Computed values

At the SevenNet-l3i5 (machine-learned potential) level, Zr4GaSiC2 (P-6m2) shows an elastic stiffness c44 of 85.77 GPa, a Poisson's ratio from the Hill-averaged bulk and shear moduli of 0.279, a longitudinal sound velocity vl (polycrystalline) of 6.203 km s⁻¹, a polycrystalline transverse sound velocity of 3.433 km s⁻¹ and a Debye temperature derived from elastic moduli of 445.1 K.

At the LAK level, AgIn2F7 (R-3m) (remark: doubtful: it includes the strain energy of another functional's geometry) shows a formation energy per atom of -2.7 eV atom⁻¹.

According to DFT (r2SCAN), SrPb4Se4S (Immm) has a volume of 29 Å³/atom.

According to GW (G0W0@r²SCAN), C10H6I6N2O2 (P-1) has a theoretical VBM–CBM gap of 2.8 eV.